At the r2SCAN+D3(BJ) level, Hg₃BiSbS₂Cl₈ in #8 shows a reciprocal of the direction-averaged inverse hole effective mass of 2.979 m_e, a G_H of 11.30 GPa, a Hill Young's modulus E_H of 29.95 GPa, an enthalpy of mixing ΔH_mix from the C2/m end members Hg₃Bi₂S₂Cl₈ and Hg₃Sb₂S₂Cl₈ of 0.442 meV per atom, a polycrystalline Poisson's ratio ν (Hill average) of 0.325 and an isotropic aggregate V_P of 2.861 km s⁻¹.

At the PBE+D3 level, Ga2TeSe in P3m1 shows a reciprocal of the direction-averaged inverse hole effective mass of 0.114 m_e.

According to PBE, Sr₂ScVO₆ in #87 (remark: doubtful) has a reciprocal of the direction-averaged inverse hole effective mass of 1.740 m_e.

According to r2SCAN+D3(BJ), a freestanding sheet of Mo₃S₄SeTe in #8 (thickness of 2 layers) has a reciprocal of the direction-averaged inverse hole effective mass of 1.533 m_e.

At the vdW-DF2 level, Mg2CdZn3O6 in R3 shows a reciprocal of the direction-averaged inverse hole effective mass of 0.679 m_e, a G_H of 39.27 GPa, a Hill Young's modulus E_H of 104.8 GPa, an ω_max(Γ) of the simulation cell of 546.7 1/cm, a polycrystalline Poisson's ratio ν (Hill average) of 0.335 and an isotropic aggregate V_P of 5.863 km s⁻¹.

At the r2SCAN+rVV10 level, lead bromide (PbBr₂) in #186 (remark: doubtful) shows a reciprocal of the direction-averaged inverse hole effective mass of 0.989 m_e.

At the GLLB-SC level, Ge2SSe in Pm shows a reciprocal of the direction-averaged inverse hole effective mass of 0.488 m_e.

According to PBE, LiAg3Mg2C4O12 in P1 (remark: doubtful) has a reciprocal of the direction-averaged inverse hole effective mass of 6.293 m_e.

According to GLLB-SC, SrCdSbF in #129 has a reciprocal of the direction-averaged inverse hole effective mass of 0.424 m_e.

At the GLLB-SC level, a sheet of W2SSe3 in C2/m (1 layer) shows a reciprocal of the direction-averaged inverse hole effective mass of 0.420 m_e.

According to PBE+D3, ordered Cs₀.₇₅Rb₀.₂₅H in #221 has a reciprocal of the direction-averaged inverse hole effective mass of 0.664 m_e, a G_H of 6.92 GPa, a Hill Young's modulus E_H of 16.60 GPa, an ω_max(Γ) of the simulation cell of 509.7 1/cm and an enthalpy of mixing ΔH_mix from the Fm3̄m end members RbH and CsH of 8.158 meV per atom.

According to mBJ, PZT 50/50 (Pb₂ZrTiO₆) in #44 has a reciprocal of the direction-averaged inverse hole effective mass of 0.658 m_e.

According to PBE+D3, ordered In₀.₅Ga₀.₅Se in #160 has a reciprocal of the direction-averaged inverse hole effective mass of 0.118 m_e.

According to PBEsol, Zn₆MoWN₈ in #6 has a reciprocal of the direction-averaged inverse hole effective mass of 1.400 m_e and an enthalpy of mixing ΔH_mix from the Pmn21 end members Zn₃MoN₄ and Zn₃WN₄ of 0.114 meV per atom.

According to PBEsol, ordered Si₀.₅Ge₀.₅C₇ in #44 has a reciprocal of the direction-averaged inverse hole effective mass of 0.536 m_e.

At the PBEsol level, Sr₂Ca₂SnGe in #31 shows a reciprocal of the direction-averaged inverse hole effective mass of 0.356 m_e and an enthalpy of mixing ΔH_mix from the Pnma end members SrCaSn and SrCaGe of 8.076 meV per atom.

At the PBEsol level, YInScAlN4 in Cm (remark: doubtful) shows a reciprocal of the direction-averaged inverse hole effective mass of 2.048 m_e.

At the rev-vdW-DF2 level, Al5GaP2As4 in Cm shows a reciprocal of the direction-averaged inverse hole effective mass of 0.252 m_e.

At the LDA level, CdZn4Se5 in Cm shows a reciprocal of the direction-averaged inverse hole effective mass of 0.247 m_e.

According to r²SCAN, Al2PAs in P1 has a reciprocal of the direction-averaged inverse hole effective mass of 0.314 m_e.

At the mBJ level, InGa₄AlN₆ in #143 shows a reciprocal of the direction-averaged inverse hole effective mass of 0.594 m_e.

According to PBE, KH₂P in #11 has a reciprocal of the direction-averaged inverse hole effective mass of 0.735 m_e, a G_H of 3.90 GPa, a Hill Young's modulus E_H of 10.44 GPa, an ω_max(Γ) of the simulation cell of 2275 1/cm, a polycrystalline Poisson's ratio ν (Hill average) of 0.339 and an isotropic aggregate V_P of 3.358 km s⁻¹.

According to LDA, Hf₂ZrS₆ in #148 has a reciprocal of the direction-averaged inverse hole effective mass of 0.537 m_e.

At the GFN1-xTB (tight binding) level, B6N3As2P in P31m shows a reciprocal of the direction-averaged inverse hole effective mass of 0.314 m_e, a G_H of 139.6 GPa, a Hill Young's modulus E_H of 345.2 GPa, an ω_max(Γ) of the simulation cell of 937.6 1/cm and an enthalpy of mixing ΔH_mix from the P3m1 end members B₂NP and B₂NAs of 11.23 meV per atom.